DFT results

When InS (Pnnm) is measured, the electron mass is 0.4 m_e (orthorhombic).
Q: What does GLLB-SC give for InS (space group Pnnm)?
A: The electron band mass is 0.51 m_0.

Q: What does optB88-vdW give for Ti5Ru3 (space group P4/mmm) (+2.4% biaxial strain in the (100) plane, other dimensions held)?
A: The D(E) averaged from about 0.2 eV below to about 0.2 eV above E_F is 0.769 states/eV per atom.

Q: What does PET-OMat-S (machine-learned potential) give for NiMnS₂ (space group R3̄m)?
A: The second-order elastic constant C44 is 6.31 GPa and the Voigt-Reuss-Hill Poisson ratio ν_VRH is 0.376.

Q: What does DFT (PBEsol) give for Nb₅Ge₃ (space group I4/mcm) (-0.5% (100) biaxial strain)?
A: The D(E) averaged from about 0.4 eV below to about 0.4 eV above E_F is 0.447 states/eV per atom, the E(ε) − E(0) is 1.036 meV atom⁻¹ and the avg. in-plane stress (+ = tension) is -2.031 GPa.